Calculations on rhombohedral Sb2SeBr (space group No. 166) with r²SCAN+rVV10 yield a volume of 31 Å3/atom.
With r²SCAN+U, we obtain for monoclinic V2CrKO7 (space group No. 13) a mass density of 3.84 g/cm3 and an E_hull (compound itself excluded from the hull) of 2 meV per atom.
With DFT (r2SCAN), we obtain for orthorhombic MnCa3N3 (space group No. 63) an E_f of -1.0 eV atom⁻¹.
With DFT (r2SCAN), we obtain for monoclinic Al8SiO14 (space group No. 8) an elastic shear modulus of 104 GPa and a modulus of elasticity of 262 GPa.
With DFT (r2SCAN), we obtain for NaZr2AsTe2 (space group R-3m) a volume of 25 Å3/atom.
Calculations on the (210) surface of antiperovskite Sc3InN (space group Pm-3m) with DFT (r2SCAN) yield a WF of 3.3 eV.
Calculations on ThTe3 (space group P21/m) with Boltzmann equation in r²SCAN+rVV10 (remark: relaxed again to a volume 8% larger than its try's) yield an off-diagonal share of the lattice thermal conductivity at 300 K from r2SCAN Boltzmann transport of 2.43 %, a κ_L,max/κ_L,min at 300 K (r2SCAN, BTE) of 5.41, a minimum over directions of the lattice thermal conductivity (LTC) at 300 K using r²SCAN with a dispersion correction of 0.523 W/m-K, a r2SCAN+vdW average phonon linewidth-to-frequency ratio at 300 K of 1.7 % and a lattice thermal conductivity (κ_xx + κ_yy + κ_zz)/3 at 300 K (r2SCAN, BTE) of 1.85 W/m-K.
With r²SCAN+U, we obtain for triclinic V6Fe4Mg3O24 (space group No. 2) a mass density of 3.55 g/cm3 and an E_hull (compound itself excluded from the hull) of 2 meV per atom.